## Ca-Zn-Al compound CaZn<sub>2</sub>Al<sub>2</sub> (P4/nmm, No. 129)
PET-OMat-S (machine-learned potential) results
remark: without LO-TO splitting
highest zone-center phonon frequency: 304 cm-1

## CdZn2HgSeTe3 (Cm)
BEEF-vdW results
remark: without LO-TO splitting
highest zone-center phonon frequency: 175 cm-1

## W<sub>4</sub>S<sub>3</sub>Se<sub>5</sub> (P3m1, No. 156), biaxial ε<sub>∥</sub> = +1.2%, (0001) plane
PET-OMAD-S+D3(BJ) (machine-learned potential) results
remark: without LO-TO splitting
highest zone-center phonon frequency: 413 cm-1

## Tl<sub>2</sub>MgSiS<sub>4</sub> (I-42m, No. 121)
AM05 results
remark: without LO-TO splitting
highest zone-center phonon frequency: 501 cm-1

## Al8P5Sb3 (Pm)
DFT-HSE06 results
remark: without LO-TO splitting
highest zone-center phonon frequency: 452 cm-1

## CdGa4Bi4Se (R3m)
MACE-MPA-0 (machine-learned potential) results
remark: without LO-TO splitting
highest zone-center phonon frequency: 187 cm-1

## Cd<sub>2</sub>Sn<sub>2</sub>P<sub>3</sub>Sb (C2, No. 5), biaxial ε<sub>∥</sub> = +4.5%, (010) plane
PET-OMat-S (machine-learned potential) results
remark: without LO-TO splitting
highest zone-center phonon frequency: 284 cm-1

## RbAgF2 (R-3m)
DFT-PBEsol results
remark: without LO-TO splitting
highest zone-center phonon frequency: 482 cm-1